amorphous Si3N4 with 4.3 NH2 and 4.3 NH per nm², RuO4 adsorbed on a full inhibitor layer of hexafluoroacetylacetone (enol) (bound by Hhfac + NH2* → C5HO2F6* + NH3; 1.7 per nm²), 1.16 nm² cell; r2SCAN+rVV10 (remark: one patch of a glass that a learned potential made; the slab has a lower form); shortest O–Si distance between the molecule and the surface (O in the molecule, Si in the surface) 3.10 Å; Δz of the precursor's Ru from the undisturbed layer's top heavy atom, positive above it -1.7 Å; net Bader charge on the adsorbed molecule -0.18 e